Computed values

r2SCAN gives CeZr<sub>7</sub>O<sub>16</sub> [P-4m2] a shear modulus of 66 GPa and a Young's modulus of 177 GPa.
r2SCAN predicts that Y<sub>2</sub>CuSn<sub>6</sub> [Cmmm] has a shear modulus of 39 GPa and a Young's modulus of 97 GPa.
r2SCAN predicts that LiNb2O5 [P1] has a shear modulus of 60 GPa and a Young's modulus of 156 GPa.
r2SCAN+U+rVV10 predicts that CsTlMnCl<sub>4</sub> [P4/nmm] has a shear modulus of 7 GPa and a Young's modulus of 20 GPa.
r2SCAN+rVV10 predicts that Cs<sub>2</sub>NaTbCl<sub>6</sub> [Fm-3m] has a shear modulus of 14 GPa and a Young's modulus of 36 GPa.
r2SCAN gives delafossite CuInO<sub>2</sub> [R-3m] a shear modulus of 40 GPa and a Young's modulus of 109 GPa.
r2SCAN gives BeHfTe [Cmcm] a shear modulus of 30 GPa and a Young's modulus of 72 GPa.
r2SCAN gives Sc<sub>6</sub>OsBi<sub>2</sub> [P-62m] a shear modulus of 43 GPa and a Young's modulus of 109 GPa.